Simulation summary

formula & space group & method & remark & relative total energy (P2/m phase taken as zero) [meV/atom] \\
\hline
tetragonal TiNbN$_{2}$ & P4/mmm, No. 123 & PET-OMat-S (machine-learned potential) & - & 28.79 \\
In3GaN4 & P63mc & PBEsol & - & -271.7 \\
orthorhombic Ni$_{3}$Fe & Pmmn, No. 59 & PBE & doubtful: it includes the strain energy of another functional's geometry & -42.31 \\
cubic CaTi$_{2}$S$_{4}$ & Fd-3m, No. 227 & PET-OMat-S (machine-learned potential) & - & 150.2 \\
orthorhombic GaAlN$_{2}$ & Pna2$_{1}$, No. 33 & LDA & doubtful: it includes the strain energy of another functional's geometry & -256.7 \\
cubic perovskite LaScO$_{3}$ & Pm-3m, No. 221 & rev-vdW-DF2 & - & -18.85 \\
rhombohedral CoNi & R-3m, No. 166 & r2SCAN & doubtful: it includes the strain energy of another functional's geometry & 8.80 \\
cubic YScO$_{3}$ & Pm-3m, No. 221 & LDA & doubtful: it includes the strain energy of another functional's geometry & 414.8 \\
rhombohedral CoCu & R-3m, No. 166 & r2SCAN & doubtful: it includes the strain energy of another functional's geometry & -16.63 \\